{"compound": "C6Cl3F3", "space_group": "C2/c", "method": "rev-vdW-DF2", "V/N [Å^3/atom]": 15}
{"compound": "TaW4Cr4", "space_group": "I4/mmm", "system": "at 12 GPa", "method": "HSE06 hybrid DFT", "calculated electronic band gap [eV]": 0.0}
{"compound": "Ga2Mg5Bi", "space_group": "I4/mmm", "method": "r2SCAN meta-GGA", "V/N [Å^3/atom]": 21}
{"compound": "Fe8Zr2SiGe3", "space_group": "Amm2", "system": "ISPIN = 1", "method": "r2SCAN meta-GGA", "V/N [Å^3/atom]": 13}
{"compound": "Bi2MgO6", "space_group": "P-42_1m", "method": "DFT (PBEsol)", "bulk modulus [GPa]": 123}
{"compound": "CuO (cupric oxide)", "space_group": "Cmce", "system": "optimized starting from the Cmca phase", "method": "r2SCAN+rVV10", "density of electronic states g(E) within roughly 0.2 eV on either side of the Fermi level [states/eV per atom]": 0.643}
{"compound": "Ga8NAs4Sb3", "space_group": "R3m", "system": "keeping the In8NAs4Sb3 lattice", "method": "r2SCAN meta-GGA", "average nearest-neighbor distance [angstrom]": 2.555, "average first-shell bond length around the Ga site [angstrom]": 2.657}
{"compound": "PdPtBa2Ge4", "space_group": "Amm2", "method": "DFT (PBEsol)", "density of electronic states g(E) within roughly 0.2 eV on either side of the Fermi level [states/eV per atom]": 0.359}
{"compound": "Ba2SbTaO6", "space_group": "R-3", "system": "under 6 GPa pressure", "method": "PET-OMAD-S (machine-learned potential)", "V/N [Å^3/atom]": 15}
{"compound": "NbIrLaO6", "space_group": "P-31c", "method": "MS-B86bl", "total magnetic moment per atom [μB/atom]": 0.1}
{"compound": "Ir2GaHf", "space_group": "Fm-3m", "system": "keeping the HfMnIr2 lattice", "method": "HSE06 hybrid DFT", "calculated electronic band gap [eV]": 0.0}
{"compound": "Pd3Co", "space_group": "P4/nmm", "method": "DFT-LDA", "V/N [Å^3/atom]": 13}
{"compound": "HfTa2VO8", "space_group": "C222", "method": "SCAN", "remark": "doubtful: it includes the strain energy of another functional's geometry", "heat of formation [eV per atom]": -3.2}
{"compound": "MgGaZn2", "space_group": "Pmma", "system": "[001] axis strained uniaxially by -1%", "method": "DFT (PBEsol)", "density of electronic states g(E) within roughly 0.2 eV on either side of the Fermi level [states/eV per atom]": 0.307, "energy difference ΔE with respect to the unstrained lattice [meV/atom]": 0.475, "axial stress under uniaxial loading (tensile positive) [GPa]": -0.760}
{"compound": "Mg3BeS2Te2", "space_group": "R3m", "method": "HISS", "calculated electronic band gap [eV]": 2.8}
{"compound": "Eu2Zn2GeSn", "space_group": "P-6m2", "method": "r2SCAN meta-GGA", "remark": "doubtful: it relaxed to a cell whose proportions differ from the given one's by over 8%; without LO-TO splitting", "ω_max(Γ) [cm-1]": 226}
{"compound": "ZrRuSi", "space_group": "P-62m", "system": "+2.4% shear strain between [1-100] and [0001]", "method": "WC", "density of electronic states g(E) within roughly 0.2 eV on either side of the Fermi level [states/eV per atom]": 0.472}
{"compound": "CoAu2Nb", "space_group": "P4/mmm", "method": "PBEsol+SOC", "total magnetic moment per atom [μB/atom]": 0.4}
{"compound": "Au5Ag5Pt2", "space_group": "Pmmm", "system": "[010] axis strained uniaxially by -2%", "method": "MACE-MPA-0 (machine-learned potential)", "V/N [Å^3/atom]": 17}
{"compound": "GaPt", "space_group": "R-3m", "method": "r2SCAN+rVV10", "V/N [Å^3/atom]": 17}
{"compound": "ZrHfAsP", "space_group": "P-6m2", "method": "PET-MAD-S 1.6 (machine-learned potential)", "heat of formation [eV per atom]": -1.4}
{"compound": "AuCd-type PtNb", "method": "rSCAN", "density of electronic states g(E) within roughly 0.2 eV on either side of the Fermi level [states/eV per atom]": 0.821, "mean magnitude of the group velocity on the Fermi surface [10⁵ m/s]": 4.259}
{"compound": "GaSnO3", "space_group": "P-31m", "method": "vdW-DF3-opt1", "V/N [Å^3/atom]": 15}
{"compound": "HfRh5", "space_group": "Cmmm", "method": "DFT (PBEsol)", "density of electronic states g(E) within roughly 0.2 eV on either side of the Fermi level [states/eV per atom]": 1.145}
{"compound": "CuV2O6 (copper metavanadate)", "space_group": "P-1", "system": "(001) in-plane biaxial strain of -0.8%", "method": "HSE06 hybrid DFT", "calculated electronic band gap [eV]": 3.5}
{"compound": "V8Ga4BC3", "space_group": "R3m", "system": "-0.8% biaxial strain in the (0001) plane", "method": "PET-MAD-S 1.6 (machine-learned potential)", "V/N [Å^3/atom]": 12}
{"compound": "TiHf2Se6", "space_group": "C2/m", "system": "+1% strain along [010], no Poisson relaxation", "method": "rev-vdW-DF2", "density of electronic states g(E) within roughly 0.2 eV on either side of the Fermi level [states/eV per atom]": 0.149, "energy difference ΔE with respect to the unstrained lattice [meV/atom]": 0.657, "axial stress under uniaxial loading (tensile positive) [GPa]": 1.072}
{"compound": "Ba6SiGeO2", "space_group": "P4/mmm", "method": "r2SCAN meta-GGA", "V/N [Å^3/atom]": 31}
{"compound": "PtZrSe3Te", "space_group": "Cm", "system": "under 1.5 GPa pressure", "method": "r2SCAN+rVV10", "density of electronic states g(E) within roughly 0.2 eV on either side of the Fermi level [states/eV per atom]": 0.214}
{"compound": "Fe2Sn", "space_group": "P-3m1", "method": "PET-OMat-S (machine-learned potential)", "bulk modulus [GPa]": 91}
{"compound": "SnSi3C2Ge2", "space_group": "P-4m2", "method": "DFT (PBEsol)", "V/N [Å^3/atom]": 16}
{"compound": "SnCu5", "space_group": "R32", "method": "r2SCAN meta-GGA", "mass density [g/cm3]": 9.166, "average nearest-neighbor distance [angstrom]": 2.606, "lattice parameter along the a axis [angstrom]": 4.598, "c [angstrom]": 12.95, "average distance from the Cu site to its 12 nearest neighbors [angstrom]": 2.650}